{"compound": "B2AsSb", "space_group": "R3m", "system": "+2.4% biaxial strain in the (0001) plane", "method": "WC", "volume [Å³ per atom]": 17}